DFT results

Task: estimate the DFT (r2SCAN) result for the (11$\bar{2}$0) surface plane of InAsF$_6$ in R$\bar{3}$ (7.6 Å thick layer).
Answer: calculated direct band gap 4.385 eV

Q: What does DFT (r2SCAN) give for the (001) surface of TaNb6Mo2 in C2/m (9.2 Å film)?
A: The mean density of states in a window of roughly ±0.2 eV centred on E$_F$ is 0.987 states/eV per atom.